Simulation summary

SbGaO2Se in P4mm by DFT (r2SCAN) → volume per atom 16.5 A^3/atom